formula	symmetry	system	functional	remark	result
diffusion of B along the coincidence interface between Ir(111) and N-terminated TiN(111)	-	16:13 lattice match, 13.9° rotation, strains of 0.8% and 0.8% in TiN	r2SCAN	this method missed its lab check; an idealized interface	activation enthalpy of diffusion in the [-101] direction, including any defect formation enthalpy 1.60 eV; activation enthalpy of diffusion in the [1-21] direction, including any defect formation enthalpy 1.60 eV; change in diffusion activation energy from bulk to boundary (direction of lowest activation energy) -0.80 eV; activation energy of the triple product sδD_gb minus that of bulk diffusion (easiest direction) -2.48 eV
(001)-oriented polar orthorhombic ZrO2 (space group Pca2_1) between short-circuited oxygen-terminated RuO2(100) electrodes	-	8 cation planes thick, rutile RuO2 strained to fit the film, abrupt single-domain model, polarization counted from cubic fluorite, polarized from bottom to top, with one O moved from the film's outermost layer into the electrode at the top interface, one per 80 Å², neutral cell, planes counted from the interface that the polarization points away from	r2SCAN+rVV10	not checked against measurements; an electrode reconstructed; the film's middle turned into the tetragonal phase	electronic density of states D(EF) in cation layer 7 0.0017 per eV per cation; electronic density of states D(EF) in cation layer 8 0.033 per eV per cation
B1 magnesium monoxide	-	gallium-aluminum pair (Ga_{Mg}–Al_{Mg}), lowest-energy structure taken separately for each charge	DD-r2SCAN	the pair may not be bound; not checked against measurements	lowest principal value of the elastic dipole tensor for q = +2, EF = E_VBM (positive = expansive) -3.5 eV; middle eigenvalue of the elastic dipole tensor, charge state +2, EF at the valence band maximum (positive for lattice expansion) -3.3 eV; largest eigenvalue of the defect force-dipole tensor at charge +2, with the Fermi level at the valence band edge (positive when the defect expands the lattice) -2.3 eV
rutile (titanium(IV) oxide)	-	rhenium replacing titanium (Re_{Ti}), total magnetization (μB): 0 for q = +3, 1 for q = +2	HISS	depends on the cell's size; the host also self-traps holes; such values missed their lab check	vertical photoluminescence energy for hole capture at charge +2 0.98 eV; vertical absorption energy for exciting a valence band electron to the defect at charge +3 3.16 eV
periodically repeated stack of (100)-oriented TiO2 and ZrO2 layers on a common anatase lattice	-	(m, n) = (3, 1) cation layers, stress σ = 0, space group P21/m	PBEsol	not checked against measurements	lowest zone-center optical phonon frequency of the 48-atom cell without LO-TO splitting 36 cm-1; Gamma-point frequency of the top optical branch (48-atom cell, nonanalytic term omitted) 829 cm-1
hydroxylated rutile SnO2(110), with 4.7 terminal OH and 4.7 bridging OH per nm²	-	surface Sn atom (bonded to 5 O, and to O of the adsorbate; 1.9 Å below the adsorbate-free surface's top heavy atom) beside the adsorbed product of the step OH* + AcOH → OAc* + H2O, coverage 0.78 per nm²	HSE06 ΔSCF on r2SCAN+rVV10 geometries	its lab check passed, but had no case like this; the product may have lower forms	Sn 3d5/2 chemical shift referenced to the substrate's own Sn 3d5/2 line 0.24 eV
ligand redistribution MoO2Cl2(g) + BBr3(g) → MoO2BrCl(g) + BBr2Cl(g)	-	-	PW6B95-D3(BJ)//ωB97X-D3(BJ)	not checked against measurements	ΔHTS (298 K, singlet, step 1 of 2, vs. separated reactants) 30.2 kJ/mol
elemental phosphorus	Cmce	A17 structure with a shortest and b longest, pulled along [100], remaining stresses zero	optB88-vdW	the same calculation in r2SCAN+rVV10 missed its lab check; in r2SCAN+rVV10 an instability sets in before the peak	ideal tensile strength (first maximum of the true stress) 17.0 GPa